HSE06 run on γ-CuI (F-43m) finished: calculated least direct gap = 2.71 eV; vs observed: band gap = 3.1 eV (γ, direct)